Crystal; System; Method; Remark; Result
bare Cu(111) surface; "Ge atom (in F3Ge; bonded to 3 F, and to Cu of the surface) of reacted GeF4 (split into F3Ge (on Cu) and F (on Cu)), coverage 1.14 per nm²"; RPBE ΔSCF on r2SCAN+rVV10 geometries; "not checked against measurements; a 3p hole stands in for the 3d one; other products may be lower"; core-level Ge 3d5/2 binding-energy shift (relative to Ge bonded to 4 F in gaseous GeF4, after adding the adsorbate-free surface's work function) -5.72 eV
amorphous Al2O3 with 7.2 OH groups/nm²; Ge atom (bonded to 4 Cl, and to O of the surface) of intact adsorbed GeCl4, coverage 0.90 per nm²; PBEsol ΔSCF on r2SCAN+rVV10 geometries; "not checked against measurements; one small patch, and a learned potential made the glass; the surface is metastable, as it has a lower form; a 3p hole stands in for the 3d one; a bond of the surface opens"; core-level Ge 3d5/2 binding-energy shift (relative to Ge bonded to 4 Cl in gaseous GeCl4) -1.99 eV
α-cristobalite SiO2(101) with 4.9 single silanols per nm²; "Ge atom (in C6H20GeHfN3O3; bonded to 3 O, and to O of the surface) of the adsorbed product of the step Ge-O-H* + Hf(NMe2)4 → Ge-O-Hf(NMe2)3* + HNMe2 (earlier: GeCl4 binds at O-H and loses Cl as HCl, then H2O replaces the grafted group's Cl with OH, releasing HCl (three times)), coverage 0.61 per nm²"; HSE06 ΔSCF on r2SCAN+rVV10 geometries; "not checked against measurements; a 3p hole stands in for the 3d one; the product may have lower forms"; core-level Ge 3d5/2 binding-energy shift (relative to Ge bonded to 4 Cl in gaseous GeCl4) -2.12 eV
Mo(110)-(2×1) with 0.5 ML of O in threefold hollow sites; "Ge atom (in GeH3; bonded to 3 H, and to 3 Mo of the surface) of reacted GeH4 (split into GeH3 (on Mo) and H (on Mo)), coverage 0.89 per nm²"; RPBE ΔSCF on r2SCAN+rVV10 geometries; "not checked against measurements; a 3p hole stands in for the 3d one; other products may be lower"; core-level Ge 3d5/2 binding-energy shift (relative to Ge bonded to 4 H in gaseous GeH4, after adding the adsorbate-free surface's work function) -2.66 eV
bare Ir(111); "Ge atom (in Cl3Ge; bonded to 3 Cl, and to Ir of the surface) of reacted GeCl4 (split into Cl3Ge (on Ir) and Cl (on Ir)), coverage 0.98 per nm²"; PBEsol ΔSCF on r2SCAN+rVV10 geometries; "not checked against measurements; a 3p hole stands in for the 3d one; other products may be lower"; core-level Ge 3d5/2 binding-energy shift (relative to Ge bonded to 4 Cl in gaseous GeCl4, after adding the adsorbate-free surface's work function) -3.18 eV
bare NiSi(010), in the setting Pnma, whose b is the shortest axis; "Ge atom (in Cl2Ge; bonded to 2 Cl, and to Ni of the surface) of reacted GeCl4 (split into Cl3Ge (on Ni and Si) and Cl (on Si)), coverage 0.89 per nm²"; RPBE ΔSCF on r2SCAN+rVV10 geometries; "not checked against measurements; the thin slab distorts; the surface is metastable, as it has a lower form; a 3p hole stands in for the 3d one; other products may be lower"; core-level Ge 3d5/2 binding-energy shift (relative to Ge bonded to 4 Cl in gaseous GeCl4, after adding the adsorbate-free surface's work function) -4.22 eV